First-principles data

Task: estimate the r²SCAN result for Pb2BiBr in R-3m.
Answer: a-axis length 4.668 Å, lattice constant c 22.24 Å, ρ_calc 8.348 g/cm³, avg. NN distance rNN 3.233 Å and average distance d_avg from Br to the 6 nearest atoms 3.353 Å

Task: estimate the AM05 result for the (11-20) surface of LaNiO3 in R-3c (8.1 Å film) (remark: doubtful).
Answer: work function φ 5.25 eV

Q: What does PBEsol give for Ag_Al in L21 NbRu2Al (on 1 of 8 sublattice sites)?
A: The substitutional energy is 3.16 eV.

Q: What does HSE12s give for Sc_Al^0 (next to 8 Al and 4 Ti) in ScTiAl6 in P4/mmm (simulation box of 32 atoms)?
A: The mean density of states in a window of roughly ±0.4 eV centred on EF is 0.337 states/eV per atom.

Task: estimate the r²SCAN result for ThIrBi in F-43m.
Answer: a-axis length 6.828 Å, ρ_calc 13.21 g/cm³, avg. NN distance rNN 2.956 Å and closest atom–atom distance 2.956 Å

Task: estimate the HSEsol result for the (100) surface of YWN3 in Ama2 (3.7 Å film) (remark: doubtful: it includes the strain energy of another functional's geometry).
Answer: surface energy γ 1.31 J m⁻²

Q: What does HSE06 give for the (10-10) La3MnGa3Ge2 surface in P-62m (12.4 Å slab) (remark: not the ground state; doubtful: it includes the strain energy of another functional's geometry)?
A: The surface energy γ is 1.04 J m⁻².

Q: What does WC give for a slab cut parallel to the (110) plane of MgSbSe2Br (~11 Å thick, indexed on the ordered crystal's axes)?
A: The EA is 4.18 eV.

Task: estimate the HSE06 result for the (010) Y7Pd2S2 surface in Imm2 (7.4 Å slab).
Answer: mean density of states in a window of roughly ±0.2 eV centred on EF 0.943 states/eV per atom

Task: estimate the HSE06 result for the (001) perovskite gadolinium indate surface (8.3 Å slab).
Answer: ionization energy 6.71 eV

Q: What does r2SCAN+rVV10 give for a neutral Zr vacancy in ZrCrGe in P31m (27-atom cell, from the pure elements)?
A: The defect formation enthalpy ΔHf is 3.92 eV.

Q: What does HSEsol give for the (010) Ca2ZrO4 surface in Pbam (9.8 Å slab)?
A: The calculated minimum direct band gap is 4.846 eV.

Q: What does r²SCAN give for Hf_Ta^0 (site 1 of 3) in HfTa5Mo6 in Immm (24-atom cell, chemical potentials of the pure elements)?
A: The defect formation enthalpy ΔHf is 0.59 eV.

Task: estimate the HSE06 result for an isolated sheet of SiSbSe3.
Answer: EA 4.09 eV

Task: estimate the PBEsol result for Zr_V in VCuAl in P4/nmm (on 1 of 8 sublattice sites).
Answer: mean density of states in a window of roughly ±0.4 eV centred on EF 0.603 states/eV per atom

Q: What does PET-OMat-S (machine-learned potential) give for the (11-20) surface of ZrFeSb in P63mc (10.8 Å film)?
A: The surface energy γ is 1.38 J m⁻².